Simulation summary

zinc blende gallium arsenide (F-43m), Ge at an interstitial site, most stable configuration on the diffusion path by HSE06 (remark: the same calculation in r2SCAN missed its lab check) -> lowest eigenvalue of the elastic dipole tensor in charge state 0 (positive for lattice expansion) 7.5 eV, intermediate eigenvalue of the elastic dipole tensor in charge state 0 (positive for lattice expansion) 10.3 eV, highest principal component of the elastic dipole tensor, P_max (charge state 0, positive for expansion of the host) 21.2 eV
cubic calcium fluoride, substitutional Ni impurity at the Ca site complexed with the Ca vacancy, most stable configuration on the diffusion path by r²SCAN (remark: a rival form or path lies close; the supercell may bias an open shell's anisotropy; not checked against measurements) -> minimum principal component of the elastic dipole tensor, charge state -2, Fermi level at the valence band maximum (positive for expansion) 0.9 eV, P2 (principal elastic dipole components ordered P1 ≤ P2 ≤ P3, positive = expansive), q = -2, EF = E_VBM 4.9 eV, highest principal component of the elastic dipole tensor, P_max (charge state -2, Fermi level at the valence band maximum, positive for expansion of the host) 10.1 eV
zinc blende ZnS, Br at an interstitial site, most stable configuration on the diffusion path by HSE06 (remark: not checked against measurements) -> minimum principal component of the elastic dipole tensor, charge state +1, Fermi level at the valence band maximum (positive for expansion) 12.1 eV, P2 (principal elastic dipole components ordered P1 ≤ P2 ≤ P3, positive = expansive), q = +1, EF = E_VBM 14.8 eV, highest principal component of the elastic dipole tensor, P_max (charge state +1, Fermi level at the valence band maximum, positive for expansion of the host) 22.3 eV
alpha-gallium nitride, substitutional Li impurity at the Ga site complexed with a substitutional P impurity at the N site, ground-state configuration in each charge state by r²SCAN (remark: not checked against measurements) -> minimum principal component of the elastic dipole tensor, charge state -1, Fermi level at the valence band maximum (positive for expansion) 9.3 eV, P2 (principal elastic dipole components ordered P1 ≤ P2 ≤ P3, positive = expansive), q = -1, EF = E_VBM 16.6 eV, highest principal component of the elastic dipole tensor, P_max (charge state -1, Fermi level at the valence band maximum, positive for expansion of the host) 16.6 eV
monoclinic HfO2 (P21/c), Lu on Hf's site next to S on O's site, in its lowest form at each charge by r²SCAN (remark: not checked against measurements) -> minimum principal component of the elastic dipole tensor, charge state -1, Fermi level at the valence band maximum (positive for expansion) 1.0 eV, P2 (principal elastic dipole components ordered P1 ≤ P2 ≤ P3, positive = expansive), q = -1, EF = E_VBM 15.0 eV, highest principal component of the elastic dipole tensor, P_max (charge state -1, Fermi level at the valence band maximum, positive for expansion of the host) 28.3 eV
ordered Hf₀.₅Zr₀.₅O₂ (Pc), substitutional Ga impurity at the Hf site complexed with H at an interstitial site, ordered phase of the alloy, minimum-energy defect configuration at each q by DD-r2SCAN (remark: not checked against measurements) -> minimum principal component of the elastic dipole tensor, charge state -2, Fermi level at the valence band maximum (positive for expansion) -0.1 eV, P2 (principal elastic dipole components ordered P1 ≤ P2 ≤ P3, positive = expansive), q = -2, EF = E_VBM 5.0 eV, highest principal component of the elastic dipole tensor, P_max (charge state -2, Fermi level at the valence band maximum, positive for expansion of the host) 9.1 eV
diamond cubic Si (Fd-3m), Au on Si's site next to C on Si's site, in its lowest form at each charge by r²SCAN (remark: the spin is unsure) -> minimum principal component of the elastic dipole tensor, charge state -1, Fermi level at the valence band maximum (positive for expansion) -16.8 eV, P2 (principal elastic dipole components ordered P1 ≤ P2 ≤ P3, positive = expansive), q = -1, EF = E_VBM -16.8 eV, highest principal component of the elastic dipole tensor, P_max (charge state -1, Fermi level at the valence band maximum, positive for expansion of the host) -5.4 eV
4H-silicon carbide, substitutional Ti impurity at the Si site complexed with F at an interstitial site, ground-state configuration in each charge state by HSE06 (remark: not checked against measurements) -> minimum principal component of the elastic dipole tensor, charge state -1, Fermi level at the valence band maximum (positive for expansion) 18.4 eV, P2 (principal elastic dipole components ordered P1 ≤ P2 ≤ P3, positive = expansive), q = -1, EF = E_VBM 19.5 eV, highest principal component of the elastic dipole tensor, P_max (charge state -1, Fermi level at the valence band maximum, positive for expansion of the host) 22.5 eV
alpha-quartz SiO2 (P3221), B on Si's site next to Mg on Si's site, in its lowest form at each charge by DD-r2SCAN (remark: the supercell may bias an open shell's anisotropy; not checked against measurements) -> lowest eigenvalue of the elastic dipole tensor in charge state 0 (positive for lattice expansion) -8.1 eV, intermediate eigenvalue of the elastic dipole tensor in charge state 0 (positive for lattice expansion) 0.2 eV, highest principal component of the elastic dipole tensor, P_max (charge state 0, positive for expansion of the host) 7.2 eV
monoclinic zirconia, substitutional Nb impurity at the Zr site complexed with H at an interstitial site, ground-state configuration in each charge state by HSE06 (remark: the supercell may bias an open shell's anisotropy; not checked against measurements) -> minimum principal component of the elastic dipole tensor, charge state +1, Fermi level at the valence band maximum (positive for expansion) -4.8 eV, P2 (principal elastic dipole components ordered P1 ≤ P2 ≤ P3, positive = expansive), q = +1, EF = E_VBM -1.7 eV, highest principal component of the elastic dipole tensor, P_max (charge state +1, Fermi level at the valence band maximum, positive for expansion of the host) 2.0 eV
C (carbon) (Fd-3m), substitutional Sn impurity complexed with H at an interstitial site, ground-state configuration in each charge state by DD-r2SCAN -> minimum principal component of the elastic dipole tensor, charge state +1, Fermi level at the valence band maximum (positive for expansion) 43.9 eV, P2 (principal elastic dipole components ordered P1 ≤ P2 ≤ P3, positive = expansive), q = +1, EF = E_VBM 61.3 eV, highest principal component of the elastic dipole tensor, P_max (charge state +1, Fermi level at the valence band maximum, positive for expansion of the host) 61.3 eV
rhombohedral lanthanum aluminate, substitutional Cr impurity at the Al site, ground-state configuration in each charge state by DD-r2SCAN (remark: rough, as the host's stress is far from linear; the supercell may bias an open shell's anisotropy; not checked against measurements) -> minimum principal component of the elastic dipole tensor, charge state +2, Fermi level at the valence band maximum (positive for expansion) 0.6 eV, P2 (principal elastic dipole components ordered P1 ≤ P2 ≤ P3, positive = expansive), q = +2, EF = E_VBM 1.9 eV, highest principal component of the elastic dipole tensor, P_max (charge state +2, Fermi level at the valence band maximum, positive for expansion of the host) 3.0 eV